Calculated properties

We ran rev-vdW-DF2 on Ta in place of one Mo atom 2.3 Å below the stepped Mo(321) surface (remark: this method missed its lab check on pure metals) and found that its substitution energy (Ta taken from solid Ta, Mo returned to solid Mo) is -0.51 eV and its segregation energy (from the like site 4.0 Å deep, negative if this site is favored) is -0.02 eV.

We ran RPBE on rescaled rev-vdW-DF2 geometries on P in place of one Ti atom in the top plane of the Si/Ti-terminated C54-TiSi2(131) surface (indexed with a < b < c) (remark: the same calculation in rev-vdW-DF2 missed its lab check on pure metals; metastable, as the impurity lies lower away from the site) and found that its substitution energy (P taken from gaseous PH3 minus 3/2 H2, Ti returned to solid Ti) is 1.26 eV and its segregation energy (from the like site 4.6 Å deep, negative if this site is favored) is -2.47 eV.

We ran r²SCAN+rVV10 on rescaled rev-vdW-DF2 geometries on the tetragonal MoSi<sub>2</sub>(110) surface (Mo/Si-terminated) containing one P-on-Mo point defect 4.6 Å deep (P does not stay on-site when relaxed) (remark: the same calculation in rev-vdW-DF2 missed its lab check on pure metals) and found that its substitution energy (P taken from gaseous PH3 minus 3/2 H2, Mo returned to solid Mo) is 5.03 eV.

We ran RPBE on rescaled rev-vdW-DF2 geometries on one Cl atom filling a single Si vacancy in the top atomic layer of the Si-terminated (10-12) facet of TaSi<sub>2</sub> (Cl does not stay on-site when relaxed) (remark: the same calculation in rev-vdW-DF2 missed its lab check on pure metals) and found that its substitution energy (Cl taken from gaseous HCl minus ½ H2, Si returned to solid Si) is -0.42 eV and its segregation energy (from the like site 4.2 Å deep, negative if this site is favored) is -4.34 eV.

We ran rev-vdW-DF2 on H_Ni in NiSi(111) (Ni/Si-terminated, site depth 0.3 Å) (axes b < a < c, H sits at the side of the vacancy, whose formation is included) (remark: this method missed its lab check on pure metals) and found that its substitution energy (H taken from gaseous ½ H2, Ni returned to ferromagnetic solid Ni) is 0.95 eV and its segregation energy (from the like site 4.0 Å deep, negative if this site is favored) is -1.43 eV.